First-principles data

Calculations on AlN (P63mc) with Se on 6.25% of the N sites (3.0×10²¹ cm⁻³) (periodic array of neutral dopants, at the undoped r2SCAN lattice, site symmetry 3m) with r2SCAN (remark: not checked against measurements; the structure may be peculiar to so small a cell) yield an average first-shell distance around selenium of 2.275 Å, a smallest first-neighbour distance around selenium of 2.263 Å, a longest bond distance from Se to its first coordination shell of 2.310 Å, a displacement of the Se atom from its ideal lattice site of 0.03 Å, a supercell magnetic moment per dopant atom of 1 Bohr magnetons and a mean radius R1 of the replaced atom's first coordination shell in the dopant-free host of 1.891 Å.